Simulation summary

crystal, symmetry, system, functional, remark, result
Au3Pd3Y2, R32, -, r2SCAN meta-GGA, -, closest Pd–Au contact distance 2.68 Å; closest Y–Pd contact distance 2.96 Å
Ir4MgBa2Ge4, Cmcm, -, r2SCAN meta-GGA, -, shear modulus of elasticity 49.6 GPa; Young's modulus (Y) 130 GPa; Poisson's ratio (μ) 0.31; ρ 9.80 g cm⁻³; incompressibility K 110 GPa; universal anisotropy index A^U 0.40
Zn4Mg3Ba2, Cmce, -, r2SCAN meta-GGA, -, "plasma frequency ωp 2.69 eV; RMS Fermi velocity 3.52 ×10⁵ m/s; figure of merit ρ0λ 26.1 ×10⁻¹⁶ Ω m²; ωp,min 2.56 eV; highest plasma frequency ωp in any direction 2.93 eV; resistivity × MFP along the best axis 23.6 ×10⁻¹⁶ Ω m²"
V5Nb3, Cmmm, -, r2SCAN meta-GGA, -, "plasma frequency ωp 4.59 eV; RMS Fermi velocity 3.19 ×10⁵ m/s; figure of merit ρ0λ 8.39 ×10⁻¹⁶ Ω m²; ωp,min 3.29 eV; highest plasma frequency ωp in any direction 5.60 eV; resistivity × MFP along the best axis 5.79 ×10⁻¹⁶ Ω m²"
RhUSb, F-43m, -, r2SCAN meta-GGA, -, size of the spin moment per uranium atom with spin-orbit interaction included 1.77 μ_B
Sc8O2N, P-3m1, -, r2SCAN meta-GGA, -, shear modulus of elasticity 37.4 GPa; Young's modulus (Y) 96.9 GPa; Poisson's ratio (μ) 0.29; ρ 3.20 g cm⁻³; incompressibility K 74.9 GPa; universal anisotropy index A^U 0.54
Rh2Nb6Ta, C2/m, -, r2SCAN meta-GGA, -, density of states at the Fermi energy including spin-orbit interaction 0.72 per eV per atom; cohesive energy including spin-orbit coupling 6.47 eV atom⁻¹
Ir3Co3Nb2, Pm, -, r2SCAN meta-GGA, "metallic, and in good metals electrons carry most of the heat", bulk-to-shear modulus ratio 1.94; compressional wave velocity 5.41 km/s; speed of sound (transverse waves) 2.99 km/s; mean acoustic wave velocity 3.34 km/s; Debye temperature (ΘD) 415 K; lower limit of lattice thermal conductivity 1.1 W/mK
CdAu2Mg3Li2, P-4m2, -, r2SCAN meta-GGA, -, density of states at the Fermi energy including spin-orbit interaction 0.30 per eV per atom
K4AgCu3F12, I4/mmm, -, r2SCAN+U, -, K-site Vzz 0.79 ×10²¹ V/m²; EFG asymmetry parameter η at the K site 0.26; modulus of the potassium nuclear quadrupole coupling e²Qq/h 1.15 MHz; highest nuclear quadrupole resonance frequency of potassium 0.582 MHz; Ag-site Vzz 13.4 ×10²¹ V/m²; EFG asymmetry parameter η at the Ag site 0.00
Rh2Y5Sb, I4/mcm, -, r2SCAN meta-GGA, -, avg. Bader charge (Y) 1.39 e; avg. Bader charge (Rh) -2.41 e; avg. Bader charge (Sb) -2.15 e
Sc5CuS4, C2/m, -, r2SCAN meta-GGA, -, width of the energy range where the principal components of Re ε differ in sign 0.00 eV; average interband ε₂ between 800 and 2500 nm 33
Cs3Tl3PbBr8, R-3m, -, r2SCAN shifted to the HSE06 gap + spin-orbit coupling, -, n∞ 1.89; high-frequency dielectric constant ε∞ 3.56; refractive index n (λ = 589 nm) 1.96; long-wavelength birefringence 0.017; double refraction for 589 nm light 0.023; reciprocal dispersive power 16
SnPd2Tm, Fm-3m, -, r2SCAN meta-GGA, -, occupation n_5p per Sn atom 2.9; band center ε_5p − EF of occupied Sn states -3.23 eV
SnIn2Pt2RhY3, Amm2, Mössbauer signal from 119Sn nuclei, r2SCAN meta-GGA, -, δ(Sn) relative to CaSnO3 or SnO2 1.69 mm/s; Sn quadrupole splitting 0.23 mm/s; Sn-site Vzz -2.72 ×10²¹ V/m²; EFG asymmetry parameter η at the Sn site 0.19
C12H32CuF2N4O4, P-1, -, r2SCAN+rVV10, -, average Bader volume of N 12.3 Å³; average Bader volume of H 4.7 Å³; average Bader volume of Cu 11.9 Å³; average Bader volume of C 7.2 Å³; average Bader volume of O 17.6 Å³; average Bader volume of F 17.6 Å³
Mg6InSn, P4/mmm, -, r2SCAN meta-GGA, -, width of the energy range where the principal components of Re ε differ in sign 0.00 eV; average interband ε₂ between 800 and 2500 nm 34
CuRuLa4, C2/c, -, r2SCAN meta-GGA, -, average interband ε₂ between 800 and 2500 nm 37
Sc4PtGeO, Cmcm, -, r2SCAN meta-GGA, -, ε2^inter(3 eV) 11; ε2^inter(5 eV) 9.8
Sc2AgGa3, Pmm2, -, r2SCAN meta-GGA, -, bulk elastic modulus 92 GPa
CaScPd2Ga2, P-3m1, -, r2SCAN meta-GGA, -, formation energy from the elements -0.82 eV atom⁻¹
Co5CaGe3, Cmcm, -, r2SCAN meta-GGA, -, magnetic moment per atom 0.65 μ_B/atom
KLi6PtO6, R-3m, -, r2SCAN meta-GGA, -, magnetic moment per atom 0.07 μ_B/atom
LaIrGeSi2, I4mm, 193Ir Mössbauer spectrum, r2SCAN meta-GGA, -, Ir IS vs. Ir metal 0.50 mm/s
Tm, R-3m, -, r2SCAN meta-GGA, -, avg. Bader charge (Tm) 0.02 e
PuPbNa2Cl8, P2/m, -, r2SCAN+rVV10, -, size of the spin moment per plutonium atom with spin-orbit interaction included 3.68 μ_B; total ms (with SOC) 3.84 μB per formula unit
ScY3S4, Cmmm, -, r2SCAN meta-GGA, -, reflectance at a wavelength of 450 nm 36 %; reflectance at a wavelength of 550 nm 75 %; reflectance at a wavelength of 633 nm 85 %; reflectance at a wavelength of 650 nm 86 %
RuMgLa2Sr2O8, P-1, -, r2SCAN meta-GGA, -, second-order elastic constant C11 247 GPa; second-order elastic constant C12 92.3 GPa; second-order elastic constant C13 89.4 GPa; second-order elastic constant C22 238 GPa; second-order elastic constant C23 54.9 GPa; second-order elastic constant C33 246 GPa
SnAuSr2, P4/mmm, -, r2SCAN meta-GGA, -, "plasma frequency ωp 3.91 eV; RMS Fermi velocity 6.16 ×10⁵ m/s; figure of merit ρ0λ 22.2 ×10⁻¹⁶ Ω m²; ωp,min 2.90 eV; highest plasma frequency ωp in any direction 5.39 eV; resistivity × MFP along the best axis 13.7 ×10⁻¹⁶ Ω m²"
Ru4FeHf3, P4/mmm, -, r2SCAN meta-GGA, -, second-order elastic constant C11 385 GPa; second-order elastic constant C12 127 GPa; second-order elastic constant C13 121 GPa; second-order elastic constant C33 392 GPa; second-order elastic constant C44 88.1 GPa; second-order elastic constant C66 95.7 GPa
Co20Al3B6, Fm-3m, -, r2SCAN meta-GGA, -, formation energy from the elements -0.20 eV atom⁻¹
Sr3Pd2Ga4, C2/m, -, r2SCAN meta-GGA, -, ε2^inter(3 eV) 5.4; ε2^inter(5 eV) 3.5